First-principles data

## Cu(100)-supported Zn3 cluster, lowest form found, unreacted with the surface
RPBE results
remark: the same calculation in r2SCAN+rVV10 missed its lab check
binding energy per atom relative to isolated adatoms (positive = bound): 0.06 eV
ΔE for detaching one adatom to infinite separation on the surface: 0.09 eV
formation energy per atom relative to the bulk metal: -0.16 eV
mean adsorption energy per atom relative to free atoms (positive = exothermic): 0.90 eV

## Fe_4 cluster on the clean ZrN(100) surface, lowest form found, unreacted with the surface
r²SCAN+rVV10 results
remark: this method missed its lab check; its magnetic state differs between methods
binding energy per atom relative to isolated adatoms (positive = bound): 0.44 eV
ΔE for detaching one adatom to infinite separation on the surface: 1.19 eV
formation energy per atom relative to the bulk metal: 1.32 eV
mean adsorption energy per atom relative to free atoms (positive = exothermic): 3.56 eV
E_frag (2 + 2 atoms, fragments adsorbed): 1.51 eV

## a 4-atom Sn cluster on bare WC(0001), ending in W, lowest form found, unreacted with the surface
RPBE results
remark: the same calculation in r2SCAN+rVV10 missed its lab check; a larger cell may hold a lower, longer shape
binding energy per atom relative to isolated adatoms (positive = bound): 0.39 eV
ΔE for detaching one adatom to infinite separation on the surface: 0.38 eV
mean adsorption energy per atom relative to free atoms (positive = exothermic): 3.81 eV
E_frag (2 + 2 atoms, fragments adsorbed): 0.42 eV

## Ir(111)-supported Zn5 cluster, lowest form found, unreacted with the surface
DFT-PBEsol results
remark: the same calculation in r2SCAN+rVV10 missed its lab check
binding energy per atom relative to isolated adatoms (positive = bound): 0.15 eV
formation energy per atom relative to the bulk metal: -0.50 eV
mean adsorption energy per atom relative to free atoms (positive = exothermic): 2.09 eV
E_frag (3 + 2 atoms, fragments adsorbed): 0.39 eV

## 6-atom Nb cluster on H-terminated Ru(0001), H in fcc sites at full monolayer coverage, lowest form found, unreacted with the surface
r²SCAN+rVV10 results
remark: this method missed its lab check; a larger cell may hold a lower, longer shape; rests on an intact structure that is metastable against reacting with the surface
binding energy per atom relative to isolated adatoms (positive = bound): 0.28 eV
ΔE for detaching one adatom to infinite separation on the surface: 0.87 eV
formation energy per atom relative to the bulk metal: 1.27 eV
mean adsorption energy per atom relative to free atoms (positive = exothermic): 5.49 eV
E_frag (4 + 2 atoms, fragments adsorbed): 1.74 eV
E_frag (3 + 3 atoms, fragments adsorbed): 1.90 eV

## Ag5 supported on trimethylsilylated α-cristobalite SiO2(101) with OSiMe3 and OH surface densities of 2.4 and 2.4 nm⁻², respectively, lowest form found, unreacted with the surface
rev-vdW-DF2 results
remark: the same calculation in r2SCAN+rVV10 missed its lab check; an atom lies within the surface; may include a change of the surface itself; the program warned about an electronic state; a cluster changed between flat and heaped in this method; the flat form isn't level
binding energy per atom relative to isolated adatoms (positive = bound): 1.14 eV
ΔE for detaching one adatom to infinite separation on the surface: 1.26 eV

## supported W_6 cluster on bare m-WO3(001), lowest form found, unreacted with the surface
r²SCAN+rVV10 results
remark: this method missed its lab check; may include a change of the surface itself; an atom lies within the surface; includes the cost of raising sunken adatoms to the surface; rests on an intact structure that is metastable against reacting with the surface
binding energy per atom relative to isolated adatoms (positive = bound): -0.42 eV
ΔE for detaching one adatom to infinite separation on the surface: -0.47 eV

## Pt_3 cluster on the clean InP(110) surface, lowest form found, including any reaction with the surface
DFT-PBEsol results
remark: the same calculation in r2SCAN+rVV10 missed its lab check; an atom lies within the surface; may include a change of the surface itself; it reacts with the surface, and a lower structure may well be missing
binding energy per atom relative to isolated adatoms (positive = bound): 0.48 eV

## a 6-atom Mn cluster on bare θ-TaN(0001), ending in Ta, lowest form found, unreacted with the surface
RPBE results
remark: the same calculation in r2SCAN+rVV10 missed its lab check; a larger cell may hold a lower, longer shape; a cluster changed between flat and heaped in this method; its magnetic state differs between methods
binding energy per atom relative to isolated adatoms (positive = bound): 0.18 eV
ΔE for detaching one adatom to infinite separation on the surface: 0.39 eV
mean adsorption energy per atom relative to free atoms (positive = exothermic): 3.20 eV
E_frag (4 + 2 atoms, fragments adsorbed): 0.70 eV
E_frag (3 + 3 atoms, fragments adsorbed): 0.15 eV

## Sb2 adsorbed on single-layer 1T-SnS2, lowest form found, unreacted with the surface
rev-vdW-DF2 results
remark: the same calculation in r2SCAN+rVV10 missed its lab check
binding energy per atom relative to isolated adatoms (positive = bound): 0.46 eV
ΔE for detaching one adatom to infinite separation on the surface: 0.91 eV
mean adsorption energy per atom relative to free atoms (positive = exothermic): 1.96 eV

## cluster of 5 nickel atoms on hydroxylated monoclinic HfO2(-111) with terminal and bridging OH densities of 2.3 and 2.3 per nm², lowest form found, unreacted with the surface
rev-vdW-DF2 results
remark: the same calculation in r2SCAN+rVV10 missed its lab check
binding energy per atom relative to isolated adatoms (positive = bound): 0.28 eV
ΔE for detaching one adatom to infinite separation on the surface: 0.43 eV
formation energy per atom relative to the bulk metal: 1.61 eV

## a 2-atom Fe cluster on a free monolayer of MoS2, with one top S in 16 missing, lowest form found, unreacted with the surface
DFT-PBEsol results
remark: the same calculation in r2SCAN+rVV10 missed its lab check; each separated part has a vacancy of its own; a cluster changed between flat and heaped in this method; its magnetic state differs between methods
binding energy per atom relative to isolated adatoms (positive = bound): -0.18 eV
ΔE for detaching one adatom to infinite separation on the surface: -0.37 eV

## W3 supported on Si(100)-2×1 saturated with OH and H (one of each per dimer, all OH on the same side of the row), lowest form found, including any reaction with the surface
r²SCAN+rVV10 results
remark: this method missed its lab check; may include a change of the surface itself; an atom lies within the surface; includes the cost of raising sunken adatoms to the surface; it reacts with the surface, and a lower structure may well be missing
binding energy per atom relative to isolated adatoms (positive = bound): 0.45 eV

## Mn_3 on TiN(111):O, with O in all sites of the next N layer, lowest form found, unreacted with the surface
r²SCAN+rVV10 results
remark: this method missed its lab check; an idealized termination
binding energy per atom relative to isolated adatoms (positive = bound): 0.00 eV
ΔE for detaching one adatom to infinite separation on the surface: 0.11 eV
mean adsorption energy per atom relative to free atoms (positive = exothermic): 2.72 eV

## 5-atom Nb cluster on the β-Si3N4(10-10) surface with NH2 and NH groups at 4.5 and 4.5 per nm², respectively, lowest form found, unreacted with the surface
r²SCAN+rVV10 results
remark: this method missed its lab check; rests on an intact structure that is metastable against reacting with the surface
binding energy per atom relative to isolated adatoms (positive = bound): 2.41 eV
formation energy per atom relative to the bulk metal: 2.61 eV
mean adsorption energy per atom relative to free atoms (positive = exothermic): 4.15 eV
E_frag (3 + 2 atoms, fragments adsorbed): 4.06 eV

## a 2-atom Pd cluster on 4H-SiC(0001), with one H on each top Si atom, lowest form found, including any reaction with the surface
HSE06+D3(BJ)//r²SCAN+rVV10 results
remark: the same calculation in r2SCAN+rVV10 missed its lab check; it reacts with the surface, and a lower structure may well be missing
binding energy per atom relative to isolated adatoms (positive = bound): 0.42 eV
mean adsorption energy per atom relative to free atoms (positive = exothermic): 2.85 eV

## 2-atom Sn cluster on clean Ge(100), p(2×2) asymmetric-dimer reconstruction, lowest form found, unreacted with the surface
DFT-PBEsol results
remark: the same calculation in r2SCAN+rVV10 missed its lab check
binding energy per atom relative to isolated adatoms (positive = bound): 0.36 eV
ΔE for detaching one adatom to infinite separation on the surface: 0.73 eV

## cluster of 5 Pt atoms on the clean rutile TiO2(110) surface, lowest form found, unreacted with the surface
rev-vdW-DF2 results
remark: the same calculation in r2SCAN+rVV10 missed its lab check; depends on the slab's thickness
binding energy per atom relative to isolated adatoms (positive = bound): 1.61 eV
ΔE for detaching one adatom to infinite separation on the surface: 2.17 eV
formation energy per atom relative to the bulk metal: 1.76 eV
E_frag (3 + 2 atoms, fragments adsorbed): 2.92 eV

## Nb_6 cluster on the clean GaAs(110) surface, lowest form found, unreacted with the surface
DFT-PBEsol results
remark: the same calculation in r2SCAN+rVV10 missed its lab check; an atom lies within the surface; a larger cell may hold a lower, longer shape; rests on an intact structure that is metastable against reacting with the surface
binding energy per atom relative to isolated adatoms (positive = bound): 1.26 eV
ΔE for detaching one adatom to infinite separation on the surface: 1.21 eV
formation energy per atom relative to the bulk metal: 1.27 eV
E_frag (4 + 2 atoms, fragments adsorbed): 2.09 eV
E_frag (3 + 3 atoms, fragments adsorbed): -0.37 eV

## a 2-atom Nb cluster on monolayer MoSe2, lowest form found, unreacted with the surface
r²SCAN+rVV10 results
remark: this method missed its lab check; rests on an intact structure that is metastable against reacting with the surface
binding energy per atom relative to isolated adatoms (positive = bound): 0.72 eV
ΔE for detaching one adatom to infinite separation on the surface: 1.45 eV
formation energy per atom relative to the bulk metal: 3.86 eV
mean adsorption energy per atom relative to free atoms (positive = exothermic): 2.90 eV

## Sn_6 cluster on bare TiSi2(001) with the C54 (Strukturbericht) structure, lowest form found, unreacted with the surface
r²SCAN+rVV10 results
remark: this method missed its lab check; the thin slab distorts; the surface is metastable, as it has a lower form
binding energy per atom relative to isolated adatoms (positive = bound): -0.11 eV
mean adsorption energy per atom relative to free atoms (positive = exothermic): 4.00 eV
E_frag (4 + 2 atoms, fragments adsorbed): 0.03 eV

## Ni_4 cluster on the clean AlN(10-10) surface, lowest form found, unreacted with the surface
rev-vdW-DF2 results
remark: the same calculation in r2SCAN+rVV10 missed its lab check
binding energy per atom relative to isolated adatoms (positive = bound): 0.70 eV
ΔE for detaching one adatom to infinite separation on the surface: 0.82 eV

## Fe_3 on Mo(110)-(2×1)-O (0.5 ML, threefold hollow sites), lowest form found, including any reaction with the surface
r²SCAN+rVV10 results
remark: this method missed its lab check; it reacts with the surface, and a lower structure may well be missing; its magnetic state differs between methods
binding energy per atom relative to isolated adatoms (positive = bound): 0.59 eV
formation energy per atom relative to the bulk metal: 0.94 eV
mean adsorption energy per atom relative to free atoms (positive = exothermic): 3.95 eV

## Fe6 adsorbed on single-layer 1T-PtSe2, lowest form found, unreacted with the surface
DFT-PBEsol results
remark: the same calculation in r2SCAN+rVV10 missed its lab check; a larger cell may hold a lower, longer shape; rests on an intact structure that is metastable against reacting with the surface
binding energy per atom relative to isolated adatoms (positive = bound): 0.94 eV
ΔE for detaching one adatom to infinite separation on the surface: 1.43 eV
formation energy per atom relative to the bulk metal: 1.89 eV
mean adsorption energy per atom relative to free atoms (positive = exothermic): 3.77 eV
E_frag (3 + 3 atoms, fragments adsorbed): 2.28 eV